According to PBEsol, a neutral Cl vacancy (site 1 of 2) in Cs2IrFCl5 in I4mm (36-atom cell, from the pure elements) has an E_form of 2.24 eV.
At the PBEsol level, a neutral P vacancy (site 1 of 2) in Ga3P2As in P63mc (36-atom cell, from the pure elements) shows an E_form of 3.27 eV.
According to PBEsol, a neutral Si vacancy (8-fold site) in Ru4Ge3Si3 in C2 (40-atom cell, from the pure elements) has an E_form of 3.97 eV.
According to LDA, a F_i[0] center in trigonal Na3Ba3PBi2 in No. 157 (27-atom cell, chemical potentials of the pure elements) (remark: doubtful: it includes the strain energy of another functional's geometry) has an E_form of -4.40 eV.